Calculated properties

Formula & Functional & Remark & Binding energy of the free neutral atom to the sheet (positive if bound) [eV] \\
\hline
interstitial Nb inside the layer in free-standing monolayer 2H-WSe2 & r2SCAN+rVV10 & the same atoms are lower as another defect; not checked against measurements & 2.18 \\
F_ad on free-standing puckered single-layer GeSe & DFT-HSE06 & not checked against measurements & 3.09 \\
intralayer interstitial Nb in free-standing monolayer WS$_{2}$ (2H phase) & r2SCAN+rVV10 & the same atoms are lower as another defect; not checked against measurements & 1.61 \\
gold adatom on a single layer of TiS$_{3}$ in vacuum, with no substrate & r2SCAN+rVV10 & depends on the cell's size; a carrier spreads over the cell; not checked against measurements & 1.78 \\